{"compound": "Ge on Ga's site with added H near the interface of Al2O3 on GaN(0001)", "system": "3.5 Å from the Al2O3/Ga-face GaN(0001) interface (interface 1), on the GaN side", "method": "TASK", "remark": "one site in one model; the passivant doesn't stay bonded at the defect; its depth differs with its charge; the same calculation in HSE06 missed its lab check", "ε(+2/0) − E_VBM, GaN [eV]": 2.49}